r²SCAN gives PtSi (R-3m) a mean Bader basin volume (Pt) of 23.0 Å³ and a mean Bader basin volume (Si) of 9.3 Å³.

r²SCAN predicts that ZrZnGe (Pnma) has an absorption of a small sphere in water (400 to 700 nm) of 12 μm²/μm³ and an absorption of a small sphere in water (700 to 1350 nm) of 4.7 μm²/μm³.

r²SCAN gives La3Mg5Ag2 (P4/mbm) a volume of 26.7 Å³/atom.

r2SCAN+rVV10 gives C13H10Cl2N2O (P-1) an energy above hull of 327 meV/atom, a cohesive energy of 5.04 eV/atom and a density of 1.59 g/cm³.

r²SCAN gives Cs3LiIrO4 (C2/c) a hole mass (at 18° from [101]) of 26 m_e and a hole mass (at 13° from [10−1]) of 46 m_e.

r²SCAN predicts that BaGaB4O8(OH)·H2O (P-1) has an elastic constant (C44) of 29.2 GPa, an elastic constant (C55) of 8.2 GPa, an elastic constant (C66) of 29.3 GPa, an elastic constant (C14) of -6.3 GPa, an elastic constant (C15) of -0.5 GPa and an elastic constant (C16) of -1.0 GPa.

HSE gives La3TaO7 (Cmmm) a calculated band gap of 5.11 eV. When La3TaO7 (orthorhombic weberite, Cmcm) is measured, the band gap is 4.6 eV.

r²SCAN predicts that HfNi15Si4 (P4/mmm) has an interband ε2 (3 eV) of 11 and an interband ε2 (5 eV) of 8.7.